Calculated properties

B4PN3 (Imm2) by r²SCAN-L (remark: doubtful: it includes the strain energy of another functional's geometry) -> mixing enthalpy with respect to Fmm2 BN and Fmm2 BP 292.0 meV per atom
B4P3N (Imm2) by M06-SX (remark: doubtful: it includes the strain energy of another functional's geometry) -> mixing enthalpy with respect to Fmm2 BN and Fmm2 BP 193.6 meV per atom